Calculated properties

| formula | symmetry | functional | calculated Eg (direct) [eV] |
|---|---|---|---|
| Cl5Cs3Hg | I4/mcm | HSE06 | 4.05 |